According to HSE06 on r2SCAN geometries, an O atom (bonded to 1 In, 1 Ga and 2 Zn at 1.84 to 2.17 Å) in non-crystalline InGaZnO₄ formed by cooling at 270 kelvin per picosecond (defect-free, melt-quenched sample 2) (remark: such values missed their lab check; a learned potential made the glass) has a ¹⁷O quadrupole coupling constant (C_Q) of -2.44 MHz.